Simulation summary

formula	space group	system	functional	remark	result	lab value
MgSeO4	Pnma	Br substituting for O (site 3 of 3), 1 in 32	hybrid DFT (HSE06)	-	calculated largest eigenvalue gap in the neighborhood of the Fermi level 1.737 eV; calculated HOMO-LUMO energy gap ΔE<sub>HL</sub> 1.737 eV; total spin moment per cell 1 μ_B; maximum site-projected spin moment 0.361 μ_B	-
WMoSe<sub>2</sub>Te<sub>2</sub>	P-3m1	substitutional Nb impurity at the W site, 1 in 6	optB88-vdW	doubtful: it includes the strain energy of another functional's geometry	substitution energy -1.22 eV	-
ZrCuSn(010) surface	Pnma	8.6 Å film	DFT (r2SCAN)	-	WF 4.20 eV	-
Ta<sub>2</sub>O<sub>5</sub>	Cmcm	neutral H in an interstitial position, 42-atom cell, O-rich	DFT (r2SCAN)	-	formation energy 0.43 eV	-
LaLu<sub>7</sub>Si<sub>8</sub>O<sub>28</sub>	P1	-	hybrid DFT (HSE06)	doubtful: it includes the strain energy of another functional's geometry	mixing enthalpy with respect to P43212 Lu<sub>2</sub>Si<sub>2</sub>O<sub>7</sub> and P43212 La<sub>2</sub>Si<sub>2</sub>O<sub>7</sub> 9.622 meV per atom	-
In<sub>5</sub>P<sub>4</sub>As(100) surface	I-4	14.0 Å film	HLE16	-	IP 5.42 eV	-
ZrSnTe<sub>4</sub>(110) surface	Imma	8.4 Å film	hybrid DFT (HSE06)	-	calculated bandgap 0.27 eV	-
CdGa<sub>4</sub>Sb<sub>4</sub>S(11-20) surface	R3m	4.3 Å film	hybrid DFT (HSE06)	-	IP 5.34 eV	-
NaGaO2	Pna21	(010) surface, 7.2 Å film	hybrid DFT (HSE06)	-	calculated minimum vertical band gap 4.076 eV	-
cubic CdS	F-43m	-	PET-OMat-S (machine-learned potential)	-	Voigt–Reuss–Hill shear modulus 18.31 GPa; VRH-averaged elastic modulus E 49.31 GPa; elastic stiffness c11 67.62 GPa; elastic stiffness c12 46.48 GPa; elastic stiffness c44 26.45 GPa; ν (Hill average) 0.346	CdS (P63mc): Young's modulus 45 GPa; CdS (hexagonal, P63mc): shear modulus 15 GPa (293 K, polycrystal average from single-crystal data), Poisson's ratio 0.38 (polycrystal, 293 K)
AlPSiS	-	two-dimensional (2D) nanosheet	DFT (r2SCAN)	doubtful	IP 6.48 eV	-
HfTe<sub>3</sub>	P2<sub>1</sub>/m	-	rVV10	-	density of electronic states g(E) within roughly 0.4 eV on either side of the Fermi level 0.359 states/eV per atom; Voigt–Reuss–Hill shear modulus 16.23 GPa; VRH-averaged elastic modulus E 42.47 GPa; ν (Hill average) 0.308	-
AuCu<sub>2</sub>Zn(110) surface	Pmmm	17.4 Å film	DFT (PBEsol)	-	density of electronic states g(E) within roughly 0.2 eV on either side of the Fermi level 0.300 states/eV per atom	-
tetragonal PbTiO<sub>3</sub>	P4mm	substitutional Er impurity at the Ti site, 1 in 8	DFT (PBEsol)	-	lattice parameter along the a axis 3.872 Å; lattice parameter c 4.395 Å; mean dopant-site bond length (CN = 5) 2.121 Å; ΔV<sub>atom</sub>/V<sub>atom</sub> 3.748 %	-
TaMnCo<sub>2</sub>	Fm-3m	-	DFT-LDA	-	density of electronic states g(E) within roughly 0.4 eV on either side of the Fermi level 1.024 states/eV per atom; spin polarization near E<sub>F</sub> -8.42 %; maximum site-projected spin moment 3.175 μ_B	-
Ti<sub>4</sub>RuAg(110) surface	P4/mmm	8.5 Å film	DFT (PBEsol)	-	γ<sub>surf</sub> 2.20 J m⁻²	-
FeNi<sub>5</sub>	Pmmm	-	DFT (PBEsol)	-	density of electronic states g(E) within roughly 0.2 eV on either side of the Fermi level 1.152 states/eV per atom; spin polarization near E<sub>F</sub> -70.50 %; Voigt–Reuss–Hill shear modulus 105.8 GPa; VRH-averaged elastic modulus E 274.1 GPa; maximum site-projected spin moment 2.641 μ_B; ν (Hill average) 0.295	-
Mn3FeBC3	Pm	-	DFT (r2SCAN)	-	ΔE<sub>f</sub> 0.06 eV per atom	-
Pb<sub>3</sub>S<sub>2</sub>Te	P-1	neutral Pb vacancy (next to 5 S and 1 Te), 24-atom cell, from the pure elements	DFT (PBEsol)	-	formation energy 2.22 eV	-
InGaSb<sub>2</sub>Se<sub>2</sub>Te<sub>4</sub>	Pm	-	r2SCAN+D3(BJ)	-	average volume per atom 29.5 Å³ per atom	-
Hg2Zn6S6TeSe	Pm	-	MACE-MPA-0+D3(BJ) (machine-learned potential)	-	ΔE<sub>f</sub> -0.60 eV per atom	-
Mg2YBiO6	R3	neutral O vacancy (site 2 of 2), 40-atom cell	hybrid DFT (HSE06)	-	calculated largest eigenvalue gap in the neighborhood of the Fermi level 1.869 eV; calculated HOMO-LUMO energy gap ΔE<sub>HL</sub> 1.550 eV	-
MgLa2Ni4Ge3	P-4m2	neutral Ge vacancy (4-fold site), 30-atom cell	DFT (PBEsol)	-	density of electronic states g(E) within roughly 0.4 eV on either side of the Fermi level 0.759 states/eV per atom	-
Co<sub>3</sub>Ni	Pm-3m	-	DFT (r2SCAN)	doubtful	mean Fermi velocity ⟨v<sub>F</sub>⟩ 3.805 10⁵ m/s	-